Simulation summary

formula & space group & method & enthalpy of mixing ΔH$_{mix}$ from the C2/m end members Ba$_{5}$SnS$_{6}$ and Sr$_{5}$SnS$_{6}$ [meV per atom] \\
\hline
Ba3Sr2SnS6 & C2 & hybrid DFT (HSE06) & 6.572 \\